Calculated properties

Calculations on a rhodium adatom on gold (100) with r²SCAN+rVV10 (remark: functionals disagree on its spin) yield a distance to the nearest Au atom (at the easiest hop's saddle) of 2.54 Å, a height above the clean surface's outermost atom (at the easiest hop's saddle) of 1.90 Å, a Bader charge (at the easiest hop's saddle) of 0.22 e and a magnitude of its Hirshfeld spin moment (at the easiest hop's saddle) of 1.35 μB.